compound	system	functional	remark	(+1/0) charge transition level above the a-HfO<sub>2</sub> VBM [eV]
regular O atom (as a self-trapping site) near the interface of amorphous HfO2 on amorphous SiO2	layer: amorphous HfO<sub>2</sub>, distance from interface 2: 4.6 Å, bonded atoms: 2 Hf	HISS	one site in one model; a metastable level in HSE06; the glass itself may hold the carrier; the same calculation in HSE06 missed its lab check	0.91